- SrGeO3 (space group Pm-3m): DFT-r2SCAN total magnetic moment per atom 0.00 μB per atom
- ScFeB$_4$ (space group #65): DFT-r2SCAN total magnetic moment per atom 0.00 μB per atom
- Li$_2$Pt$_3$Be (space group #164): DFT-r2SCAN total magnetic moment per atom 0.00 μB per atom
- IrCd4 (space group Im-3m): DFT-r2SCAN total magnetic moment per atom 0.00 μB per atom